Calculated properties

Task: estimate the r²SCAN+U result for CaVO₃ (P2₁/c, no. 14).
Answer: ΔEf -2.95 eV per atom

Q: What does DFT-PBE give for Ba₂LuPaO₆ (Fm3̄m, no. 225)?
A: The ΔEf is -3.33 eV per atom.

Q: What does DFT-PBE give for Ce₂Al₇Sb₁₀ (P4̄m2, no. 115)?
A: The ΔEf is -0.33 eV per atom.

Task: estimate the r²SCAN+U+rVV10 result for Fe₃(HPO₄)₂(OH)₅·2H₂O (P1, no. 1).
Answer: ΔEf -1.55 eV per atom

Task: estimate the DFT-PBE result for cubic thallium hexafluorosilicate.
Answer: ΔEf -2.65 eV per atom

Q: What does r²SCAN+U give for K₇Fe₂F₁₁ (Cmmm, no. 65)?
A: The ΔEf is -2.81 eV per atom.

Q: What does DFT-PBE give for Ba₂GdTaSe₆ (P2₁/c, no. 14)?
A: The ΔEf is -1.55 eV per atom.

Task: estimate the r²SCAN+rVV10 result for CsRbTe2 (Pmc21).
Answer: ΔEf -1.06 eV per atom

Q: What does r²SCAN+U give for BaNiO₂ (P2₁/m, no. 11)?
A: The ΔEf is -1.89 eV per atom.

Task: estimate the DFT (r2SCAN) result for Ta₂VRe (Fm3̄m, no. 225) (spin polarisation off).
Answer: ΔEf -0.30 eV per atom

Task: estimate the DFT (r2SCAN) result for Li2MgSnS4 (I-4).
Answer: ΔEf -1.22 eV per atom

Task: estimate the DFT-PBE result for CrReMn₂H₂ (C2/m, no. 12).
Answer: ΔEf 0.02 eV per atom